Crystal, Space group, System, Functional, Result
Y10IrAl3, P63/mmc, "(10-11) surface, ending in half a plane of Y over Y and 2 Al", r2SCAN meta-GGA, surface energy γ 1.21 J/m²
wolframite-type O₄ScTa, -, tantalum-site vacancy (V_Ta), HSE06 hybrid DFT, (0/1-) defect level above the top of the valence band 2.23 eV; (0/1-) defect level below the bottom of the conduction band 3.59 eV; (1-/2-) defect level above the top of the valence band 2.46 eV; (1-/2-) defect level below the bottom of the conduction band 3.36 eV; (2-/5-) defect level above the top of the valence band 2.72 eV; (2-/5-) defect level below the bottom of the conduction band 3.10 eV
(011̄2) In₄MgMnSe₈ surface, "R3m, rhombohedral", "terminated by half a layer of Mg, with 2 Se beneath", r2SCAN+rVV10, electron work function 4.99 eV
Sc6PS5, C2/m, "(010) surface, ending in Sc2S2 over Sc2PS", r2SCAN meta-GGA, mean of the two principal surface stresses (tension positive) 1.3 N/m